Simulation summary

gallium nitride, Sc_Ga-Vac_Ga complex, charge 0, spin 3/2, about Cs symmetry, nucleus: Ga with 4 N at 1.93 to 1.95 Å, 3.89 Å from the atom with the most spin
functional: PBEsol on HSE06 geometries
remark: the isotropic part lacks core polarization
isotropic hyperfine parameter a(⁶⁹Ga): -27.2 MHz
⁶⁹Ga anisotropic hyperfine parameter b (A∥ = a + 2b): 1.17 MHz